{"formula": "hydroxylated α-cristobalite SiO2(101) (single silanols, 4.9 OH/nm²)", "case": "band of the symmetric Hf-O stretch of O bonded to two Hf (mixed with the skeletal bend at Hf bonded to three Cl and two O; one mode per cell) at the reacting site after the step Hf-O-H* + HfCl4 → Hf-O-HfCl3* + HCl (earlier: HfCl4 binds at O-H and loses Cl as HCl, then H2O replaces the grafted group's Cl with OH, releasing HCl (three times)), cell area 1.6 nm²", "xc": "rev-vdW-DF2", "remark": "such values missed their lab check in r2SCAN+rVV10; the product may have lower forms; less sure, as it couples to atoms that were held", "harmonic wavenumber [cm-1]": 610}
{"formula": "low-density amorphous InGaZnO4 (4.75 g/cm³)", "case": "In atom (bonded to 5 O; 3.54 Å from the defect) at interstitial H (charge -1; as H on metal; nearest metals Ga at 1.5 Å, In at 3.0 Å, Ga at 3.2 Å, Ga at 3.4 Å and Ga at 3.5 Å)", "xc": "DFT (r2SCAN)", "remark": "such values missed their lab check, which had only other elements; a learned potential made the glass; usually not the lowest form at this charge", "¹¹⁵In nuclear quadrupole coupling constant (C_Q) [MHz]": 121, "EFG asymmetry parameter η": 0.24}
{"formula": "BiSbTe3", "sg": "P2/m", "case": "Zr on Bi's site, an ordered alloy, in the growth that favours it most, with chemical potentials relative to the elements of -2.74 eV for Zr and -0.34 eV for Bi", "xc": "r2SCAN+rVV10 with HSE06 band edges", "remark": "an unsure finite-size correction; not checked against measurements", "defect formation energy at the valence band maximum (q = +1) [eV]": 0.14, "formation energy (EF = Eg/2) [eV]": 0.45}
{"formula": "β-brass (CuZn)", "sg": "Pm-3m", "case": "r2SCAN-optimized geometry", "xc": "hybrid DFT (HSE06)", "G/A (ballistic) across (001) [×10¹⁵ S/m²]": 1.05, "G/A (ballistic) across (110) [×10¹⁵ S/m²]": 1.03, "G/A (ballistic) across (111) [×10¹⁵ S/m²]": 1.10}
{"formula": "Zn at an W site in a-W2N", "case": "average over sites", "xc": "PBEsol on r2SCAN geometries", "remark": "not checked against measurements; a learned potential made the glass; sites were chosen for an easy hop of the host's atom", "Eb(solute–V_W), neighbouring pair, positive for attraction [eV]": 0.05}
{"formula": "gas-phase dissociation Si(iPr)Cl2⁺ → SiCl2⁺ + iPr", "xc": "ωB97M-V//ωB97X-D3(BJ)", "remark": "not checked against measurements", "E_diss at 0 K [eV]": 4.26}
{"formula": "ML SnSe (structure type: SnS)", "case": "ε_biaxial = -2%, optimised from a polar initial guess", "xc": "r2SCAN+rVV10", "remark": "not checked against measurements", "length of the armchair lattice vector [angstrom]": 4.392, "in-plane lattice constant along zigzag [angstrom]": 4.092, "geometric thickness (between the outermost planes of atomic centers) [angstrom]": 3.03, "armchair component of the polar cation displacement [angstrom]": 0.301, "in-plane polarization P_2D [pC/m]": 279, "metal-ion effective charge averaged over its polar off-centering [e]": 5.2}
{"formula": "gaseous tris(dimethylamido)bismuth (Bi(NMe2)3)", "case": "N atom (bonded to 2 C and Bi; one of 3 alike), single molecule in vacuum", "xc": "r2SCAN on r2SCAN+rVV10 geometries", "atoms-in-molecules (AIM) charge on N in the ground state [e]": -1.24, "final-state partial charge on N from Bader analysis, including the charge of the core hole [e]": -1.17, "range of initial-state N 1s core-level shifts among like atoms (max − min) [eV]": 0.08}
{"formula": "the reaction SiHOH* → OH* + SiH* on Mo/Si-terminated tetragonal MoSi2(110)", "xc": "optB88-vdW//rev-vdW-DF2", "remark": "the same calculation in rev-vdW-DF2 missed its lab check", "activation energy from the adsorbed reactant [eV]": 0.90}
{"formula": "cyclo[CH(O)CHCHCHCH]* on Mo(111)", "xc": "rev-vdW-DF2", "minimum adsorbate–surface O–Mo distance [angstrom]": 1.91, "minimum adsorbate–surface C–Mo distance [angstrom]": 2.18, "intra-adsorbate O–C bond length [angstrom]": 1.42, "d_max(C-C) within the adsorbate [angstrom]": 1.54}
{"formula": "wurtzite Ga0.75Sc0.25N alloyed with La at 16.7% of the cation sites", "case": "zero stress, one Ga28Sc12La8N48 special quasirandom structure (SQS)", "xc": "r2SCAN+rVV10", "ECN(N)": 3.5, "average bond length of N [angstrom]": 2.021}
{"formula": "clean mixed-dimer GaP(001)-(2×4) surface", "case": "reaction SiH4(g) → SiH3* + H* (dissociative adsorption; SiH3 goes to the P atom and H to the Ga atom) at the two atoms of one dimer (bare Ga and bare P), 2.36 nm² surface cell", "xc": "r2SCAN+rVV10", "Bader charge of the reacting Ga atom at the transition state [e]": 0.51, "Bader charge of the reacting P atom at the transition state [e]": -0.95, "Bader charge of the reacting Si atom at the transition state [e]": 2.60, "Bader charge of the reacting H atom at the transition state [e]": -0.56}